Calculated properties

In₅Te₂Se₂S (No. 160), substitutional Cl impurity at the S site (Cl_S), sublattice concentration 1/4 by hybrid DFT (HSE06) (remark: doubtful) -> substitution energy -0.41 eV
MgSc₅Pt₄ (No. 123), neutral Sc-site vacancy (V_Sc) (site 2 of 3), vs. pure elements, 40 atoms/cell by vdW-DF2 (remark: doubtful: it includes the strain energy of another functional's geometry) -> defect formation energy 1.25 eV
TiGaAl(001) slab (No. 141), 12.0-Å-thick slab by SG4 -> density of states within about 0.2 eV of the Fermi level 0.480 states/eV per atom
Au₄Ag₅(110) slab (No. 139), 12.2-Å-thick slab by DFT (LDA) -> density of states within about 0.2 eV of the Fermi level 0.301 states/eV per atom
NiCu₈ (No. 139) by DFT (r2SCAN) -> density of states within about 0.4 eV of the Fermi level 0.357 states/eV per atom
Mg₂CuAl (No. 194) by PET-OMat-S (machine-learned potential) -> elastic constant C44 39.20 GPa, Poisson's ratio (Hill average) 0.249, longitudinal speed of sound in a polycrystal 6.023 km/s, transverse speed of sound in a polycrystal 3.483 km/s, elastic Debye temperature 442.9 K
NiAs-type IrSn, substitutional Mn impurity at the Ir site (Mn_Ir), 16.7% Mn doping by SCAN+rVV10 -> density of states within about 0.4 eV of the Fermi level 0.473 states/eV per atom, spin polarisation near the Fermi level -16.12 %, net spin moment of the cell 3.956 μB, largest spin moment on one atom 3.867 μB
PdPtSb2 (P-3m1), (10-10) surface, 14.3 Å film by DFT (LDA) -> work function 4.80 eV
InPb2I5 (Fmmm), neutral I interstitial, 32-atom cell by DFT (r2SCAN) -> largest shift of a host atom 1.889 Å
Ba4PtAg2 (C2/m), (110) surface, 4.5 Å film by optB88-vdW -> theoretical band gap 0.00 eV
ZrNH (No. 216), neutral Zr-site vacancy (V_Zr), periodic cell with 48 atoms by hybrid DFT (HSE06) -> theoretical widest gap near the Fermi level 2.251 eV, theoretical gap between filled and empty levels 0.000 eV
Ta₄Mo₃ (No. 139), substitutional Zr impurity at the Ta site (Zr_Ta) (14-fold site), sublattice concentration 1/20 by PET-OMAD-S (machine-learned potential) -> substitution energy 0.61 eV
KNbO3 (Pm) by hybrid DFT (HSE06) -> theoretical widest gap near the Fermi level 3.003 eV, theoretical gap between filled and empty levels 3.003 eV
TaNbAsP (No. 7) by DFT (PBEsol) -> theoretical gap between filled and empty levels 0.000 eV
layered lithium niobite, substitutional Ni impurity at the Li site (Ni_Li), sublattice concentration 1/8 by LAK -> theoretical widest gap near the Fermi level 1.480 eV, theoretical gap between filled and empty levels 0.000 eV
LaSc3Zn4 (P4/mmm), Hf substituting for Sc (site 2 of 3), 1 in 12 by MS-B86bl (remark: doubtful: it includes the strain energy of another functional's geometry) -> substitution energy 0.81 eV
Pd5Cu4 (I4/mmm) by PET-OMat-S (machine-learned potential) -> volume 13.9 Å³/atom
MgZn₅O₆ (No. 115) by DD-RSH-CAM -> theoretical widest gap near the Fermi level 4.322 eV, theoretical gap between filled and empty levels 4.322 eV
Hf₂TeSe₇ (No. 6) by PET-OMAD-S (machine-learned potential) -> volume 24.5 Å³/atom
lithium chloride (LiCl) (No. 216), (110) surface plane, 15.4-Å-thick slab by WC (remark: doubtful: it includes the strain energy of another functional's geometry) -> surface energy 0.22 J/m2
MnAl3 (P42/mnm), (100) surface, 9.3 Å film by PET-OMat-S (machine-learned potential) -> surface energy 1.63 J/m2
SbAsTe₃ (No. 62), 2D slab, 2 monolayers by TASK -> theoretical smallest direct gap 1.165 eV
SiGeS₄ (No. 4) by PET-MAD-S 1.6+D3(BJ) (machine-learned potential) -> energy of formation -0.66 eV/atom
Y₆BSe₃S₂ (No. 12) by hybrid DFT (HSE06) (remark: doubtful: it includes the strain energy of another functional's geometry) -> energy of formation -1.91 eV/atom
Cu₂Al₂S₃Te (No. 5), substitutional As impurity at the Te site (As_Te), sublattice concentration 1/4 by hybrid DFT (HSE06) -> theoretical widest gap near the Fermi level 1.569 eV, theoretical gap between filled and empty levels 0.629 eV, net spin moment of the cell 1 μB, largest spin moment on one atom 0.224 μB
Hf₃Co₄Si₄ (No. 71) by hybrid DFT (HSE06) -> density of states within about 0.4 eV of the Fermi level 0.410 states/eV per atom
CoAgCu6 (P4/mmm), neutral Co-on-Cu antisite (next to 4 Co and 8 Cu), 32-atom cell by PBEsol+DMFT -> largest lasting moment of a d shell in the paramagnet 1.422 μB, largest instantaneous moment of a d shell 1.775 μB
MgLaNi4 (F-43m), neutral La vacancy, 24-atom cell by AM05 -> density of states within about 0.4 eV of the Fermi level 0.999 states/eV per atom
GeSi2 (I41/amd), neutral H interstitial, 30-atom cell, Ge-rich by DFT (PBEsol) -> defect formation energy 1.43 eV
lutetium sesquitelluride (Lu₂Te₃) (No. 70), (001) surface plane, 6.3-Å-thick slab by DFT (r2SCAN) -> surface energy 0.46 J/m2
Pb2SnS2Te (P-3m1), (10-10) surface, 11.1 Å film by SCAN+rVV10 (remark: doubtful: the cell's symmetry or starting geometry may have kept it from a lower structure) -> theoretical smallest direct gap 0.915 eV
ScNbGe (No. 129) by AM05 -> lowest optical phonon at the zone centre (negative if imaginary) 125.9 cm⁻¹